Simulation summary

hexagonal diamond Sn (P63/mmc), started as P63/mmc
functional: r2SCAN
D(E) averaged from about 0.2 eV below to about 0.2 eV above EF: 0.030 states/eV per atom

Th3Si2 (P4/mbm), +1% biaxial strain in the (100) plane
functional: r2SCAN
lowest zone-centre optic mode frequency (negative when imaginary): 65.00 cm^-1

Ag₆InSn (P4/mmm), [001] axis strained uniaxially by -2%
functional: SevenNet-0 (machine-learned potential)
cell volume per atom: 19.3 Å³ per atom

VWSe₂Te₂ (P6̄m2)
functional: LDA
remark: doubtful: it includes the strain energy of another functional's geometry
E_form: -0.38 eV/atom

TaWMo₂Se₈ (Cm), +2.25% [010] uniaxial strain, lateral dimensions fixed
functional: GFN1-xTB (tight binding)
D(E) averaged from about 0.4 eV below to about 0.4 eV above EF: 0.310 states/eV per atom
elastic strain energy: 4.460 meV/atom
axial stress under uniaxial loading (tensile positive): 3.123 GPa

Cu₂Sb₃Sn (Amm2), under 1.5 GPa pressure
functional: r2SCAN
D(E) averaged from about 0.2 eV below to about 0.2 eV above EF: 0.375 states/eV per atom

Hf₃TiO₈ (Pm3̄m)
functional: PBE+U
average electron effective mass: 1.74 m0

HgZnSeTe (R3m), with the lattice vectors of CdZnSeTe
functional: PBE
mean nearest-neighbor separation: 2.635 Å
average distance from the Hg site to its 4 nearest neighbors: 2.768 Å

Ta2GeC (Immm)
functional: r2SCAN
E_form: -0.20 eV/atom

LiAu₃O₂ (R3̄m)
functional: PBEsol
lowest zone-centre optic mode frequency (negative when imaginary): -105.8 cm^-1

VGa₂ (P6₂22)
functional: MACE-MPA-0 (machine-learned potential)
B0: 123 GPa

Si₅C₃Ge₂ (R3m)
functional: PET-OMAD-S (machine-learned potential)
remark: without LO-TO splitting
highest-frequency Γ mode without LO–TO splitting: 829 cm^-1